{"compound": "NbSi2(10-12) slab with one B atom substituted at the Nb site 3.3 Å below its Si-terminated surface", "system": "boron relaxes away from the ideal site", "method": "r2SCAN+rVV10 on rescaled rev-vdW-DF2 geometries", "remark": "the same calculation in rev-vdW-DF2 missed its lab check on pure metals; metastable, as the impurity lies lower away from the site; reference state: metastable, as the impurity lies lower away from the site", "ΔE_seg (this site minus the equivalent site at 4.1 Å depth) [eV]": -1.04}
{"compound": "ScSi(010) slab with one B atom substituted at the Si site 2.1 Å below its Sc-terminated surface", "system": "axes c < a < b", "method": "rev-vdW-DF2", "remark": "this method missed its lab check on pure metals; run without spin, though it may be magnetic; reference state: run without spin, though it may be magnetic", "ΔE_seg (this site minus the equivalent site at 5.4 Å depth) [eV]": -0.02}
{"compound": "Mo", "space_group": "Im-3m, #229", "system": "substitutional La on the Mo site at the maximum of the generalized stacking fault energy (GSFE) curve for 1/2[1-11] slip on the (110) plane", "method": "DFT-r2SCAN", "remark": "not checked against measurements; the reference site may not be converged", "segregation energy at the site closest to the fault plane (negative = bound) [eV]": -1.323, "Δγ per 1% of sites (dilute random solution estimate) [mJ/m²]": -64.3}
{"compound": "Ag", "space_group": "Fm-3m, #225", "system": "Fe_Ag at the ISF on the (111) plane", "method": "DFT-r2SCAN", "remark": "not checked against measurements; an electronic state is unsure", "segregation energy at the site closest to the fault plane (negative = bound) [eV]": 0.020, "segregation energy at the lowest-energy site near the fault (negative = bound) [eV]": -0.002}
{"compound": "AsGa", "space_group": "F-43m, #216", "system": "Cd substituting for Ga at the (111) coherent twin boundary, rotation-type twin, total supercell charge -1", "method": "r2SCAN (VASP)", "remark": "not checked against measurements; uncertain by about 0.005 eV from the potential step across the fault", "dopant segregation energy at the site closest to the fault plane, taken from the side of the polar fault with the lower dopant energy, negative values meaning segregation is favored [eV]": -0.026}
{"compound": "Ir", "space_group": "Fm-3m, #225", "system": "Fe_Ir at the ISF on the (111) plane", "method": "RPBE on r2SCAN geometries", "remark": "not checked against measurements", "segregation energy at the site closest to the fault plane (negative = bound) [eV]": -0.234}
{"compound": "OZn", "space_group": "P6_3mc, #186", "system": "As substituting for O at the I1 intrinsic stacking fault on (0001), net charge -1 e", "method": "HSE06 on r2SCAN geometries", "remark": "not checked against measurements", "dopant segregation energy at the site closest to the fault plane, taken from the side of the polar fault with the lower dopant energy, negative values meaning segregation is favored [eV]": -0.068}
{"compound": "BN", "space_group": "F-43m, #216", "system": "Se_N at the ISF on the (111) plane, net charge +1 e", "method": "HSE06 on r2SCAN geometries", "remark": "not checked against measurements", "dopant segregation energy at the site closest to the fault plane, taken from the side of the polar fault with the lower dopant energy, negative values meaning segregation is favored [eV]": -0.150, "dopant segregation energy at the most favorable site near the fault, taken from the side of the polar fault with the lower dopant energy, negative values meaning segregation is favored [eV]": -0.176}
{"compound": "Rh", "space_group": "Fm-3m, #225", "system": "Ru substituting for Rh at the (111) coherent twin boundary", "method": "DFT-r2SCAN", "remark": "not checked against measurements", "segregation energy at the site closest to the fault plane (negative = bound) [eV]": -0.035}
{"compound": "CSi", "space_group": "F-43m, #216", "system": "Si_C at the ISF on the (111) plane, net charge 0 e", "method": "PBEsol on rescaled r2SCAN geometries (VASP)", "remark": "not checked against measurements", "segregation energy at the site closest to the fault plane (negative = bound) [eV]": -0.023, "segregation energy at the lowest-energy site near the fault (negative = bound) [eV]": -0.025}
{"compound": "Cu", "space_group": "Fm-3m, #225", "system": "Hf_Cu at the ISF on the (111) plane", "method": "DFT-r2SCAN", "remark": "not checked against measurements", "segregation energy at the site closest to the fault plane (negative = bound) [eV]": -0.035}
{"compound": "Si2W", "space_group": "I4/mmm, #139", "system": "hafnium on the tungsten sublattice at the (110) stacking fault, R = 1/4[1-11]", "method": "PBEsol on r2SCAN geometries", "remark": "not checked against measurements", "segregation energy at the site closest to the fault plane (negative = bound) [eV]": -0.232}